Calculated properties

Formula & Symmetry & Case & Theory & Result \\
\hline
tetragonal Cd$_{2}$SeTe & P$\bar{4}$m2, no. 115 & neutral point defect Te$_\text{Se}$, 32 atoms per supercell & DFT-PBE & average outward relaxation of the first-neighbor shell around the defect 0.131 Å; maximum host-atom displacement 0.132 Å \\
Al2TaNbN4O2 & P1 & neutral Al vacancy (site 1 of 2), 30-atom cell & r2SCAN+D3(BJ)-ATM & computed largest energy gap near the Fermi level 2.174 eV; computed electronic gap between occupied and empty levels 0.000 eV \\